Simulation summary

When Co9 Fe1 Ni2 (P3m1, #156) is calculated with DFT-PBEsol, the lattice constant a is 2.458 Å, the lattice constant c is 23.98 Å, the density is 9.318 g/cm³ and the mean distance to the nearest neighbour is 2.436 Å.
When Nb1 S5 Se1 Sn2 (P3m1, #156) (-2.25% uniaxial strain parallel to [11-20]) is calculated with TM, the density of states within about 0.2 eV of the Fermi level is 0.261 states/eV per atom.
We ran DFT-PBEsol on Ag1 Fe8 (I4/mmm, #139) and found that its volume is 11.8 Å³ per atom.
When As1 Cs2 F6 Rb1 (Fm-3m, #225) is calculated with GW (G₀W₀@PBEsol), the theoretical band gap is 6.41 eV.
When CaTiIrAl (F-43m) is calculated with HSE12s, the theoretical band gap is 1.24 eV.
We ran MS-B86bl on Al1 In1 P1 Sb1 (Pm, #6) and found that its hole mass (harmonic mean over directions) is 0.171 m_e.
When Ca1 F1 S1 (C2/m, #12) is calculated with HSEsol+SOC, the theoretical band gap is 3.45 eV.
When Au1 Pd12 Sn3 (P4/mmm, #123) (+1% uniaxial strain parallel to [001]) is calculated with PET-OMat-S (machine-learned potential), the volume is 16.4 Å³ per atom.